DFT results

formula; case; method; remark; Si 2p3/2 core-level binding energy (CLBE, from the surface's pre-adsorption vacuum level, aligned to one measured peak) [eV]; binding energy offset of the silicon 2p3/2 photoemission peak from the substrate's own peak [eV]
Si(100)-(2×1), with one NH2 and one H on each dimer, and every NH2 on the same side of the row; "surface Si atom (bonded to N and 2 Si, and to O of the adsorbate; 1.6 Å below the adsorbate-free surface's top heavy atom) beside reacted HCOOH (inserted into a surface Si-Si bond), coverage 0.85 per nm²"; PBEsol ΔSCF on r²SCAN+rVV10 geometries; other products may be lower; 104.59; 1.21